Calculated properties

| Compound | Symmetry | System | Method | Result |
|---|---|---|---|---|
| (10-10)-oriented Zr2Fe3Si surface | #194 | terminated by Zr2Fe over 2 Fe | r2SCAN | Δz of surface Zr (positive away from the slab center) 0.03 Å; Δz of surface Fe (positive away from the slab center) -0.01 Å |
| Tm2Au2In | P4/mbm | (201) surface, ending in Au over Tm | r2SCAN | Δz of surface Au (positive away from the slab center) -0.21 Å |
| (101)-oriented Sr2Cu2ZnO2S2 surface | #139 | terminated by a half-occupied layer of ZnO over S | r2SCAN | Δz of surface O (positive away from the slab center) -0.02 Å; Δz of surface Zn (positive away from the slab center) -0.06 Å |
| (11-21)-oriented SmZnTl surface | #194 | terminated by a half-occupied layer of Sm over ZnTl | r2SCAN | Δz of surface Sm (positive away from the slab center) -0.22 Å |
| (001)-oriented Cs2(UO2)2(SO4)3 surface | #113 | terminated by a half-occupied layer of Cs over Cs | r2SCAN | Δz of surface Cs (positive away from the slab center) -0.53 Å |
| (10-10)-oriented SrRu2O6 surface | #193 | terminated by a half-occupied layer of SrO2 over Ru | r2SCAN | Δz of surface O (positive away from the slab center) 0.02 Å; Δz of surface Sr (positive away from the slab center) -0.69 Å |
| (001)-oriented Sr3Zn3Al surface | #12 | terminated by SrZn over SrZn and Sr | r2SCAN | Δz of surface Sr (positive away from the slab center) 0.02 Å; Δz of surface Zn (positive away from the slab center) -0.33 Å |
| (01-15)-oriented delafossite CuGaO2 surface | - | terminated by a half-occupied layer of Cu over O | r2SCAN | Δz of surface Cu (positive away from the slab center) -0.65 Å |
| (100)-oriented In4Te3 surface | #58 | terminated by In over InTe3 | r2SCAN+rVV10 | Δz of surface In (positive away from the slab center) -0.68 Å |
| (010)-oriented Sr2YInS5 surface | #36 | terminated by S over In | r2SCAN | Δz of surface S (positive away from the slab center) -0.07 Å |
| ZrNi2P2 | I4/mmm | (001) surface, ending in half a plane of Zr over P | r2SCAN | Δz of surface Zr (positive away from the slab center) -0.44 Å |
| (11-1)-oriented LaCuTeS surface | #14 | terminated by Te over Cu | r2SCAN | Δz of surface Te (positive away from the slab center) 0.14 Å |
| (100)-oriented CsSO3F surface | #14 | terminated by F over O | r2SCAN | Δz of surface F (positive away from the slab center) 0.02 Å |
| ivsite (Na3(HSO4)(SO4)) | - | (001) facet, terminated by O over Na (out of NaO), O (out of NaO) and SO | r2SCAN | Δz of surface O (positive away from the slab center) -0.01 Å |
| Sr3AlAs3 | Cmce | (100) surface, ending in 2 Sr over 2 As | r2SCAN+rVV10 | Δz of surface Sr (positive away from the slab center) -0.09 Å |
| Sr2CoSbO6 | C2/m | (001) surface, ending in half a plane of Co over O | r2SCAN+U | Δz of surface Co (positive away from the slab center) -0.66 Å |
| CuInTeS | Cc | (010) surface, ending in Cu over S | r2SCAN+rVV10 | Δz of surface Cu (positive away from the slab center) -0.78 Å |
| SnMoF5 | C2/c | (110) surface, ending in Sn over 2 F | r2SCAN+U | Δz of surface Sn (positive away from the slab center) -0.10 Å |
| (111)-oriented antiperovskite Sr3SnO surface | #221 | terminated by a half-occupied layer of O over Sr3Sn | r2SCAN+rVV10 | Δz of surface O (positive away from the slab center) -0.41 Å |
| Ru3Al2B2 | Cmmm | (111) surface, ending in B over Ru | r2SCAN | Δz of surface B (positive away from the slab center) -0.10 Å |
| (001)-oriented Hg3BeS4 surface | #121 | terminated by a half-occupied layer of Hg over 2 S | r2SCAN | Δz of surface Hg (positive away from the slab center) -1.13 Å |
| (010)-oriented TaNb5 surface | #65 | terminated by 2 Nb over TaNb | r2SCAN | Δz of surface Nb (positive away from the slab center) -0.18 Å |
| (110)-oriented Sc3ZrSb4 surface | #65 | terminated by a half-occupied layer of Sc over 2 Sb | r2SCAN+rVV10 | Δz of surface Sc (positive away from the slab center) -0.64 Å |
| (112)-oriented La2Ni4GaP3 surface | #115 | terminated by NiP over La2Ni2GaP | r2SCAN | Δz of surface Ni (positive away from the slab center) -0.38 Å; Δz of surface P (positive away from the slab center) -0.19 Å |